First-principles data

We ran transition-state theory on rev-vdW-DF2//r2SCAN+rVV10 on the reaction Hf(NMe2)4 → Hf(NMe2)3* + NMe2* (Hf(NMe2)4 = tetrakis(dimethylamido)hafnium) at a full inhibitor layer of bis(dimethylamino)dimethylsilane (bound by SiMe2(NMe2)2 → SiC6H17N2* + ½ H2; 2.0 per nm²) on Mo (110), bare (10 Pa gas pressure, 1.54 nm² cell) (remark: not checked against measurements; from a constrained structure, not a true saddle; the final products' energy is unknown; the inhibitors move aside, over an unknown barrier; with estimated vibrations) and found that its log10 of the net rate per site in s⁻¹ at 150 °C, for this reaction in the absence of competing ones is -47.4, its log10 of the net rate per site in s⁻¹ at 250 °C, for this reaction in the absence of competing ones is -39.6 and its log10 of the net rate per site in s⁻¹ at 350 °C, for this reaction in the absence of competing ones is -34.2.
When the reaction MoO2Cl2 → MoO2Cl2* (between the inhibitors) at a full inhibitor layer of 1-hexyne (bound by BuCCH → C6H9* + ½ H2; 5.6 per nm²), less one molecule per cell, on clean (100) surface of TiN (10 Pa gas pressure, 1.78 nm² cell) is calculated with transition-state theory on r2SCAN+rVV10 (remark: not checked against measurements; from a constrained structure, not a true saddle; the top may be a constrained point on the way into the layer; with estimated vibrations), the log10 of the net rate per site in s⁻¹ at 250 °C, for this reaction in the absence of competing ones is 2.3, the log10 of the net rate per site in s⁻¹ at 400 °C, for this reaction in the absence of competing ones is 1.7 and the log10 of the net rate per site in s⁻¹ at 550 °C, for this reaction in the absence of competing ones is 1.4.
When the reaction Hf(MeCp)2Me(OMe) → C14H19HfO* + H* (by C-H scission; Hf(MeCp)2Me(OMe) = methoxo(methyl)bis(methylcyclopentadienyl)hafnium) at a full inhibitor layer of pyridine (bound by pyridine → pyridine*; 2.5 per nm²) on Ru (0001), bare (10 Pa gas pressure, 1.57 nm² cell) is calculated with transition-state theory on optB88-vdW//r2SCAN+rVV10 (remark: not checked against measurements; assumes that the H is carried off; the inhibitors move aside, over an unknown barrier; with estimated vibrations), the log10 of the net rate per site in s⁻¹ at 150 °C, for this reaction in the absence of competing ones is -8.5, the log10 of the net rate per site in s⁻¹ at 250 °C, for this reaction in the absence of competing ones is -7.7 and the log10 of the net rate per site in s⁻¹ at 350 °C, for this reaction in the absence of competing ones is -7.2.
When the reaction [C2F3O2]* + Ru(EtCp)2 → EtCp* + [C2F3O2]Ru(EtCp) (Ru(EtCp)2 = bis(ethylcyclopentadienyl)ruthenium) at a full inhibitor layer of CF3COOH (bound by CF3COOH + NH2* → C2O2F3* + NH3; 3.4 per nm²) on a-Si3N4 with an areal density of 4.3 per nm² for NH2 and 4.3 per nm² for NH (10 Pa gas pressure, 1.16 nm² cell) is calculated with transition-state theory on ωB97M-V//r2SCAN+rVV10 (remark: not checked against measurements; a structure isn't fully relaxed; from a constrained structure, not a true saddle; its edge-sharing tetrahedra may be unusually reactive; one patch of a glass that a learned potential made; other bonds change too; the final products' energy is unknown; the slab has a lower form; with estimated vibrations), the log10 of the net rate per site in s⁻¹ at 150 °C, for this reaction in the absence of competing ones is -70.5, the log10 of the net rate per site in s⁻¹ at 250 °C, for this reaction in the absence of competing ones is -57.3 and the log10 of the net rate per site in s⁻¹ at 350 °C, for this reaction in the absence of competing ones is -48.3.
We ran transition-state theory on r2SCAN+rVV10 on the reaction OH* + tBuCOOH → O2CtBu* + H2O (tBuCOOH = pivalic acid) on a-Al2O3 with a surface OH coverage of 7.2 per nm² (10 Pa gas pressure, 1.11 nm² cell) (remark: this method missed its lab check on sticking probabilities; includes a surface proton's move; one patch of a glass that a learned potential made; other bonds change too; the slab has a lower form; with estimated vibrations) and found that its log10 of the net rate per site in s⁻¹ at 150 °C, for this reaction in the absence of competing ones is 1.1, its log10 of the net rate per site in s⁻¹ at 250 °C, for this reaction in the absence of competing ones is 3.8, its log10 of the net rate per site in s⁻¹ at 350 °C, for this reaction in the absence of competing ones is 4.0 and its log10 of the net rate per site in s⁻¹ at 450 °C, for this reaction in the absence of competing ones is 3.8.
We ran transition-state theory on optB88-vdW//r2SCAN+rVV10 on the reaction O-[C2H6ClSi]* + Ru(EtCp)2 → O-Ru(EtCp)* + [C2H6ClSi]EtCp (Ru(EtCp)2 = bis(ethylcyclopentadienyl)ruthenium) at a full inhibitor layer of dichlorodimethylsilane (bound by SiMe2Cl2 + H* → SiC2H6Cl* + HCl; 2.8 per nm²) on amorphous SiO2 with 4.1 OH per nm² (1.45 nm² cell, gas at 10 Pa) (remark: not checked against measurements; from a constrained structure, not a true saddle; one patch of a glass that a learned potential made; the final products' energy is unknown; the slab has a lower form; with estimated vibrations) and found that its log10 of the net rate per site in s⁻¹ at 150 °C, for this reaction in the absence of competing ones is -51.3, its log10 of the net rate per site in s⁻¹ at 250 °C, for this reaction in the absence of competing ones is -42.1 and its log10 of the net rate per site in s⁻¹ at 350 °C, for this reaction in the absence of competing ones is -35.9.
We ran transition-state theory on HSE06-D3(BJ)//r2SCAN+rVV10 on the reaction Si-H* + MoO2Cl2 → Si-(MoO2Cl2·H)* on Si(110), with one H on each top Si atom (1.25 nm² cell, gas at 10 Pa) (remark: r2SCAN+rVV10 missed its lab check on sticking probabilities; the product can fall back, so it assumes a further step that takes 1 s; with estimated vibrations) and found that its log10 of the net rate per site in s⁻¹ at 150 °C, for this reaction in the absence of competing ones is -5.5, its log10 of the net rate per site in s⁻¹ at 250 °C, for this reaction in the absence of competing ones is -6.9, its log10 of the net rate per site in s⁻¹ at 350 °C, for this reaction in the absence of competing ones is -8.0 and its log10 of the net rate per site in s⁻¹ at 450 °C, for this reaction in the absence of competing ones is -8.7.
We ran transition-state theory on ωB97M-V//r2SCAN+rVV10 on the reaction Ru(chd)(CO)3 → Ru(chd)(CO)2* + CO (Ru(chd)(CO)3 = tricarbonyl(1,3-cyclohexadiene)ruthenium) on (3 NH2 + 1 NH3) per 4 top Al atoms on AlN(0001) (10 Pa gas pressure, 1.00 nm² cell) (remark: r2SCAN+rVV10 missed its lab check on sticking probabilities; the polar slab has an unscreened field) and found that its log10 of the net rate per site in s⁻¹ at 150 °C, for this reaction in the absence of competing ones is -17.0, its log10 of the net rate per site in s⁻¹ at 250 °C, for this reaction in the absence of competing ones is -13.8, its log10 of the net rate per site in s⁻¹ at 350 °C, for this reaction in the absence of competing ones is -11.6 and its log10 of the net rate per site in s⁻¹ at 450 °C, for this reaction in the absence of competing ones is -10.0.
We ran transition-state theory on optB88-vdW//r2SCAN+rVV10 on the reaction RuO4 → RuO3* + O* at a full inhibitor layer of 1,2,4-triazole (bound by triazole → C2H2N3* + ½ H2; 5.4 per nm²) on Cu (111), bare (10 Pa gas pressure, 1.48 nm² cell) (remark: not checked against measurements; from a constrained structure, not a true saddle; the inhibitors move aside, over an unknown barrier; the rate leaves out the wait in a deeper state, so may be far too fast; the top may be a constrained point on the way into the layer; with estimated vibrations) and found that its log10 of the net rate per site in s⁻¹ at 150 °C, for this reaction in the absence of competing ones is -3.3, its log10 of the net rate per site in s⁻¹ at 250 °C, for this reaction in the absence of competing ones is -5.0 and its log10 of the net rate per site in s⁻¹ at 350 °C, for this reaction in the absence of competing ones is -6.1.
When the reaction [C2H3O2]H* + HfCl4 → [C2H3O2]HfCl3* + HCl at a full inhibitor layer of acetic acid (bound by AcOH + OH* → C2H3O2* + H2O; 3.9 per nm²) on amorphous Ta2O5 with 4.7 OH per nm² (1.27 nm² cell, gas at 10 Pa) is calculated with transition-state theory on ωB97M-V//r2SCAN+rVV10 (remark: not checked against measurements; an unconfirmed saddle; one patch of a glass that a learned potential made; the slab has a lower form; with estimated vibrations), the log10 of the net rate per site in s⁻¹ at 150 °C, for this reaction in the absence of competing ones is -4.2, the log10 of the net rate per site in s⁻¹ at 250 °C, for this reaction in the absence of competing ones is -0.9 and the log10 of the net rate per site in s⁻¹ at 350 °C, for this reaction in the absence of competing ones is 1.4.
When the reaction O-H* + HfCp(OMe)3 → O-Hf(C5H5)(OMe)2* + MeOH (HfCp(OMe)3 = (cyclopentadienyl)trimethoxohafnium) on native oxide of molybdenum, modeled as amorphous MoO3 with 4.1 OH per nm² (10 Pa gas pressure, 1.46 nm² cell) is calculated with transition-state theory on r2SCAN+rVV10 (remark: this method missed its lab check on sticking probabilities; an upper limit; from a constrained structure, not a true saddle; includes a rearrangement of the surface; one patch of a glass that a learned potential made; with estimated vibrations), the log10 of the net rate per site in s⁻¹ at 150 °C, for this reaction in the absence of competing ones is 3.1, the log10 of the net rate per site in s⁻¹ at 250 °C, for this reaction in the absence of competing ones is 4.0, the log10 of the net rate per site in s⁻¹ at 350 °C, for this reaction in the absence of competing ones is 3.6 and the log10 of the net rate per site in s⁻¹ at 450 °C, for this reaction in the absence of competing ones is 2.5.
When the reaction [C4H9S]* + TiCl4 → Cl* + [C4H9S]TiCl3 at a full inhibitor layer of butanethiol (bound by BuSH + OH* → C4H9S* + H2O; 2.7 per nm²) on a-TiO2 with a surface OH coverage of 4.1 per nm² (10 Pa gas pressure, 1.46 nm² cell) is calculated with transition-state theory on rev-vdW-DF2//r2SCAN+rVV10 (remark: not checked against measurements; in the adsorbed product the ligand only bridges to the surface; no saddle was found; one patch of a glass that a learned potential made; the products lie above the transition state; with estimated vibrations), the log10 of the net rate per site in s⁻¹ at 150 °C, for this reaction in the absence of competing ones is 0.6, the log10 of the net rate per site in s⁻¹ at 250 °C, for this reaction in the absence of competing ones is 3.7 and the log10 of the net rate per site in s⁻¹ at 350 °C, for this reaction in the absence of competing ones is 4.0.